Calculated properties

| Crystal | Symmetry | Case | Method | Remark | Result |
|---|---|---|---|---|---|
| dicopper tin trisulfide (Cu₂SnS₃) | Cc, No. 9 | uniaxial strain ε = -1% along [001] | DFT (PBEsol) | - | lowest optical phonon at the zone centre (negative if imaginary) 53.78 cm⁻¹ |
| MgMnNi4Au2N2 | I4/mmm | - | r2SCAN meta-GGA | not the ground state | lowest optical phonon at the zone centre (negative if imaginary) 70.80 cm⁻¹ |
| 1T-vanadium diselenide | - | - | r²SCAN+D3(BJ) | doubtful: the cell's symmetry or starting geometry may have kept it from a lower structure | lowest optical phonon at the zone centre (negative if imaginary) 125.6 cm⁻¹ |
| Cd2Zn3S5 | R3m | - | r2SCAN meta-GGA | - | lowest optical phonon at the zone centre (negative if imaginary) 31.81 cm⁻¹; mean lattice thermal conductivity at 300 K 7.350 W/(m K); lattice thermal conductivity across the c axis at 300 K 8.496 W/(m K); mean lattice thermal conductivity at 300 K with a single isotope of each element 7.595 W/(m K) |
| Ni2Al | Cmc21 | at 10 GPa | MACE-MPA-0 (machine-learned potential) | - | lowest optical phonon at the zone centre (negative if imaginary) 83.30 cm⁻¹ |
| NaAl₂S₃I | Cm, No. 8 | -2.25% biaxial strain in (001), no Poisson relaxation | DFT (PBEsol) | - | lowest optical phonon at the zone centre (negative if imaginary) 36.82 cm⁻¹; mean electronic relative permittivity 4.194; long-wavelength refractive index (mean over directions) 2.048 |
| MgRuGa | Pmmm | +1.6% biaxial strain in the (100) plane | HSE06 hybrid DFT | - | lowest optical phonon at the zone centre (negative if imaginary) 147.4 cm⁻¹ |
| TlCdRhCl₆ | P312, No. 149 | - | r2SCAN meta-GGA | - | lowest optical phonon at the zone centre (negative if imaginary) 31.65 cm⁻¹ |
| FeSi-type RuGe | - | uniaxial strain ε = +2% along [111] | r2SCAN meta-GGA | - | lowest optical phonon at the zone centre (negative if imaginary) 116.8 cm⁻¹ |
| Ga₂AlSb₂As | Imm2, No. 44 | - | DFT (PBEsol) | - | lowest optical phonon at the zone centre (negative if imaginary) 54.59 cm⁻¹ |
| CdIn₂PbAs₄ | I4̄2m, No. 121 | - | PET-OMAD-S (machine-learned potential) | - | lowest optical phonon at the zone centre (negative if imaginary) 46.03 cm⁻¹; mean lattice thermal conductivity at 300 K 8.638 W/(m K); lattice thermal conductivity across the c axis at 300 K 8.652 W/(m K); lattice thermal conductivity along the c axis at 300 K 8.609 W/(m K); mean lattice thermal conductivity at 300 K with a single isotope of each element 8.690 W/(m K) |
| Ba₃SnS₄ | Pmm2, No. 25 | - | PET-OMAD-S (machine-learned potential) | - | lowest optical phonon at the zone centre (negative if imaginary) 35.87 cm⁻¹ |
| Ba₂InPO₆ | Fm3̄m, No. 225 | +2.25% biaxial strain in (001), no Poisson relaxation | PET-OMat-S (machine-learned potential) | - | lowest optical phonon at the zone centre (negative if imaginary) 99.37 cm⁻¹ |
| Sr₄PbS₅ | I4/mmm, No. 139 | - | DFT (PBEsol) | - | lowest optical phonon at the zone centre (negative if imaginary) 39.10 cm⁻¹; mean electronic relative permittivity 6.599; mean lattice thermal conductivity at 300 K 3.379 W/(m K); lattice thermal conductivity across the c axis at 300 K 4.243 W/(m K); mean lattice thermal conductivity at 300 K with a single isotope of each element 3.397 W/(m K); long-wavelength refractive index (mean over directions) 2.569 |
| Zn₂Ge₂P₂SbAs | P1, No. 1 | (001) in-plane biaxial strain of +1.6% | MACE-MPA-0+D3(BJ) (machine-learned potential) | - | lowest optical phonon at the zone centre (negative if imaginary) 67.61 cm⁻¹ |
| AgYAl | P6₃/mmc, No. 194 | - | DFT (PBEsol) | - | lowest optical phonon at the zone centre (negative if imaginary) 61.46 cm⁻¹ |
| HfTiMnCo | P4mm, No. 99 | - | r2SCAN meta-GGA | - | lowest optical phonon at the zone centre (negative if imaginary) 115.3 cm⁻¹ |
| TaWGe₂ | Pm, No. 6 | - | HSE06 hybrid DFT | - | lowest optical phonon at the zone centre (negative if imaginary) 43.17 cm⁻¹ |
| RbMgBi | P4/nmm | -2.25% biaxial strain in the (110) plane | PET-OMat-S (machine-learned potential) | - | lowest optical phonon at the zone centre (negative if imaginary) 48.50 cm⁻¹ |
| PbZnSnTe₃ | Imm2, No. 44 | - | MACE-MPA-0 (machine-learned potential) | - | lowest optical phonon at the zone centre (negative if imaginary) -92.89 cm⁻¹ |
| CuIn₄AlTe₈ | P4̄2m, No. 111 | - | HISS+SOC | - | lowest optical phonon at the zone centre (negative if imaginary) 39.62 cm⁻¹ |
| BaAg₂SnS₂Se₂ | C2, No. 5 | (001) in-plane biaxial strain of +2% | r2SCAN meta-GGA | - | lowest optical phonon at the zone centre (negative if imaginary) 36.85 cm⁻¹ |
| OsSi4Sb4 | P1 | - | DFT (PBEsol) | - | lowest optical phonon at the zone centre (negative if imaginary) 93.13 cm⁻¹ |
| Mg₄TeSe₃ | Pm3̄m, No. 221 | - | PET-OMat-S (machine-learned potential) | - | lowest optical phonon at the zone centre (negative if imaginary) 53.05 cm⁻¹ |